Calculated properties

Ru(0001) with one hcp-bound O atom per four top-layer Ru atoms (2×2 periodicity), Si atom (in C2H6ClSi; bonded to 2 C and Cl, and to O of the surface) of reacted SiMe2Cl2 (split into C2H6ClSi (on O and Ru) and Cl (on Ru)), coverage 0.99 per nm² / r2SCAN+rVV10 (remark: other products may be lower) / d(Si–C) 1.84 Å / d(Si–Cl) 2.14 Å / r(Si_ads–O_surf) 1.62 Å / height above the topmost non-hydrogen atom of the adsorbate-free surface 1.9 Å